First-principles data

Within HSE12s, a (010) slab of Ga2Ir3La3 in Cmcm (11.8 Å film) (remark: doubtful: it includes the strain energy of another functional's geometry) is found to have a surface energy of 0.87 J/m2.